* aqueous-phase scission of the silicon–oxygen bond in SiF₃-OSi(OH)F₂ (a molecular model for SiO₂) by the F⁻ ion, 3 additional explicit H₂O, etchant at 1 mol L⁻¹, associative reaction path: ωB97M-V/SMD//B3LYP-D4 (remark: this method missed its lab check; the vibrations don't confirm a saddle) ΔE_elec of TS4 (Si–O cleavage) vs. separated reactants -102.9 kJ/mol